K2 Li1 Se4 U1 (P2/m) / r2SCAN+rVV10 / ⟨q_Bader⟩(K) 0.79 e / ⟨q_Bader⟩(Li) 0.91 e / ⟨q_Bader⟩(U) 2.02 e / ⟨q_Bader⟩(Se) -1.13 e
Ba2GaBi5 (I4mm) / r2SCAN+rVV10 / reflectance at 450 nm 58 % / reflectance at 550 nm 57 % / reflectance at 633 nm 58 % / reflectance at 650 nm 58 %
Al2 O6 W1 (P4_2/mnm) / DFT-r2SCAN / CBM effective mass 1.00 mₑ
Al1 Ga1 Hf2 (Amm2) / DFT-r2SCAN / closest Ga–Al contact distance 2.58 Å / closest Hf–Ga contact distance 2.82 Å / closest Hf–Al contact distance 2.83 Å
Hg1 Pt1 Pu1 (Cmcm) / DFT-r2SCAN / closest Pt–Hg contact distance 2.79 Å / closest Pu–Pt contact distance 2.92 Å
F4 Fe1 Sr1 (C2/c) / r2SCAN+U / depth of the opposite-spin VBM below the overall VBM 1.88 eV / fully spin-polarised energy range at the bottom of the conduction band 0.03 eV
Ag2 Ba1 La2 Sn2 (R-3m) / DFT-r2SCAN / resistivity–mean free path product along the worst axis 444 ×10⁻¹⁶ Ω m²
Ag1 Ba2 In3 Pt4 (P-4m2) / DFT-r2SCAN / Drude plasma energy ħΩ_p 4.14 eV / √⟨v_F²⟩ 5.79 ×10⁵ m/s / ρ0λ product 17.7 ×10⁻¹⁶ Ω m² / min. plasma freq. 2.85 eV / maximum plasma energy ħω_p 4.65 eV / product of resistivity and electron mean free path along the most favourable axis 14.3 ×10⁻¹⁶ Ω m²
Ba3 I2 S4 (C2/c) / r2SCAN+rVV10 / hole effective mass at 18° from the normal to the bc plane 0.87 mₑ / m* of holes at 18° from the c-axis 9.3 mₑ / b-axis hole effective mass 11 mₑ
Cd1 Hg1 S2 (R3m) / r2SCAN+rVV10 / bulk modulus B 62 GPa
HgSn4Se8 (R-3m) / r2SCAN+rVV10 / band center ε_4p − EF of occupied Se states -3.24 eV
Al2 Au5 Bi1 (Immm) / DFT-r2SCAN / Bi quadrupolar coupling constant CQ (absolute value) 120 MHz / highest zero-field quadrupole resonance frequency of the Bi nuclei 19.1 MHz
La1 Si8 Y9 (P2_1) / DFT-r2SCAN / atomic volume 23.8 Å^3/atom
Br5 Mn1 Rb1 Sn1 (C2/c) / r2SCAN+U+rVV10 / n-type DOS effective mass 1.7 mₑ / effective density of states at the conduction band edge at room temperature 5.4e+19 cm^-3 / E(next same-spin CB) − E(lowest CB) 0.21 eV / valence-band hole effective mass 1.2 mₑ / hole density-of-states effective mass 1.7 mₑ / effective density of states in the valence band at room temperature 5.7e+19 cm^-3
Fe2 Pt1 Rh1 (P4/mmm) / DFT-r2SCAN / mean interband ε″ (800–2500 nm) 39
CaRhPtSi2 (I-4m2) / DFT-r2SCAN / shear modulus G 71.1 GPa / modulus of elasticity 181 GPa / Poisson's ratio (μ) 0.28 / ρ_calc 7.79 g/cm^3 / bulk modulus B 134 GPa / elastic anisotropy (universal index) 0.09